DFT results

## a-InGaZnO4 at a low density of 4.75 g/cm³, O vacancy holding one H (charge 0; with one electron trapped on metals)
DFT-r2SCAN results
remark: not checked against measurements; a learned potential made the glass; such forms are almost never the stable ones; some sites may ionize in a larger cell
SD of the complete ESR hyperfine pattern from In, Ga and H (12-site average): 484.8 mT
narrowest overall EPR linewidth (standard deviation) from In, Ga and H hyperfine interactions across 12 sites: 72.5 mT
total In, Ga and H hyperfine broadening of the ESR signal (1σ), highest of 12 sites: 802.8 mT
standard deviation (1σ) across 12 sites of the overall rms ESR linewidth from In, Ga and H hyperfine coupling: 258.6 mT